clean Co(0001) compared with amorphous SiO2 with an OH density of 4.1 nm⁻², initial uptake of (2,4-dimethylpentadienyl)(ethylcyclopentadienyl)ruthenium with no inhibitor, under 10 Pa of precursor by transition-state theory on rev-vdW-DF2//r2SCAN+rVV10 (no better than guessing on published processes) (remark: this method missed its lab check on sticking probabilities; first steps on ideal surfaces, not a film's selectivity; one patch of a glass that a learned potential made; the limits are for a further step that takes 1 s or no time; the slab has a lower form; this approach missed its lab check on selectivity; uptake on SiO2 is rough) → lower limit of the common logarithm of the Co(0001)-to-SiO2 uptake-rate ratio at 150 °C -0.1, upper end of the range of log10(rate on Co(0001) / rate on SiO2) for uptake at 150 °C 9.3